crystal & symmetry & theory & calculated smallest direct gap [eV] \\
\hline
Sc2Nb2F13 & P1 & DFT (r2SCAN) & 0.09 \\